Calculated properties

According to HSE06 ΔSCF on r²SCAN geometries, an O atom (neighbours In at 2.09 Å (which has 6 O), In at 2.12 Å (3 O), In at 2.17 Å (6 O); 3.52 Å from the defect) at an O vacancy with one H 2.7 Å away (charge -1; as H on metal; the missing O was bonded to 2 In and 2 Zn; the metals nearest to the vacant site are In at 1.7 Å, Zn at 1.9 Å, In at 2.0 Å, Zn at 2.7 Å and Ga at 3.6 Å) in a-InGaZnO (In:Ga:Zn = 5:1:6) (remark: not checked against measurements; a learned potential made the glass; it may ionize in a larger cell; metals trap two of the electrons, and in HSE06 such forms are almost never as stable as charge +1; without the cell's charged background, about 0.2 eV higher per unit of positive charge) has an O 1s core-level shift (CLS) from the mean O binding energy in the pristine film of -1.17 eV.